Simulation summary

AgSi3As5 [C2/m]
functional: a learned potential, on a structure that the potential relaxed and DFT didn't
volume by a learned potential, on a structure that it relaxed and DFT didn't: 22.65 Å³ per atom
formation energy by a learned potential, on a structure that it relaxed and DFT didn't: 0.039 eV per atom
energy above rivals by a learned potential, on a structure that it relaxed and DFT didn't: 122 meV per atom